Computed values

Compound	Space group	Functional	Result	experiment
Ca2AgPI2	No. 194	r²SCAN+rVV10	mean atomic volume 29.8 Å³ per atom	-
palladium gold thallium selenide Pd4AuTl2Se2	No. 123	r²SCAN+rVV10	formation enthalpy -0.29 eV per atom	-
silver gold iodide AgAu2I3	No. 20	r²SCAN+rVV10	mean atomic volume 32.9 Å³ per atom	-
TiBe12	I4/mmm	r2SCAN	formation enthalpy -0.16 eV per atom	-
gamma-CuI	No. 216	a calculation of effective masses (r²SCAN on HSE06's structure, without spin-orbit coupling)	hole effective mass in the lightest direction 0.90 m0; highest hole effective mass in any crystal direction 0.90 m0; splitting between the top two valence bands at the VBM 0.00 eV; smallest vertical gap to the next band up among states near the conduction band edge 3.54 eV; closest approach in energy of the top valence band to the next lower band around the VBM 0.00 eV; average effective mass of the heavier carrier (r2SCAN) 0.90 m0	hole mass = 1.4 m_e (γ)
cesium hafnium chloride Cs2HfCl6	No. 164	r2SCAN	formation enthalpy -2.33 eV per atom	-
KBa4Zn2Al3Bi	No. 187	r2SCAN	net magnetic moment μ 0.00 μ_B/atom	-
KCuZrSe3	Cmcm	r²SCAN+rVV10 with independent particles and HSE06's gap	high-frequency dielectric constant ε_∞ in the independent-particle approximation 8.60; spread of the absorption onset energy E_onset between polarisations 0.79 eV; theoretical maximum solar cell efficiency for a film 500 nm thick 29.0 %; absorption coefficient at 589 nm 8.58 per μm	-
lithium iron nitride Li3FeN2	No. 72	r²SCANh	band gap calculated with the r2SCANh hybrid functional 2.90 eV; r²SCANh direct–fundamental gap difference 0.11 eV	-
LiHfON	No. 59	r²SCAN+D4	formation enthalpy -2.42 eV per atom	-
KLiZnS2	P3m1	r2SCAN	mean atomic volume 20.8 Å³ per atom	-
barium platinum bismuth arsenide BaPtBiAs	No. 63	anisotropic Eliashberg theory in PBEsol	T_c (aniso. Eliashberg) 1.3 K	-